{"compound": "a free-standing (111) film of 2 cation layers cut from monoclinic (P21/c) ZrO2", "system": "bare", "method": "r²SCAN+rVV10", "remark": "the same calculation in HSE06 missed its lab check; the k-mesh can miss a band edge", "mean bulk-based ionization potential (IP) of the top and bottom surfaces [eV]": 7.19}
{"compound": "free-standing (100) slab of nonpolar orthorhombic (Pbcn) HfO₂ with 6 cation layers", "system": "4.9 × 5.7 × 5.2 Å cell setting, -1.5% equibiaxial strain, adsorbate-free", "method": "r²SCAN+rVV10", "remark": "the same calculation in HSE06 missed its lab check; the k-mesh can miss a band edge", "mean bulk-based ionization potential (IP) of the top and bottom surfaces [eV]": 8.01}
{"compound": "substrate-free Hf₀.₅Zr₀.₅O₂ film with a thickness of 3 cation layers, cut parallel to the (111) plane of the polar Pca21 crystal", "system": "adsorbate-free, polar along c, Hf and Zr ordered in alternate layers", "method": "one-shot HSE06 on r²SCAN+rVV10 orbitals and geometries", "remark": "this method missed its lab check; the k-mesh can miss a band edge", "E_vac − E_VBM(bulk) at the positive polar surface [eV]": 7.68, "IE from the bulk valence band edge (P⁻ face) [eV]": 8.56}